Computed values

tetragonal SnO (001) on tetragonal Ga₂AsP (100) [zincblende (110)] | r2SCAN+rVV10 | work of separation 0.53 J/m² | shortest distance across 2.72 Å | interface dipole -0.87 eV
tetragonal MoSi₂ (110) on triclinic Fe₃Al₂Si₃ (001) | r2SCAN+rVV10 (remark: this method failed a lab check: work of separation) | work of separation 3.91 J/m²